1. ZnV2Se4 (C2/m): PET-OMat-S (machine-learned potential) lowest optical phonon at the zone centre (negative if imaginary) 51.30 cm⁻¹
2. orthorhombic Ga3 In1 P2 Sb2 (Cmm2), chemically ordered, Cmm2: hybrid DFT (HSE06) calculated band gap 0.57 eV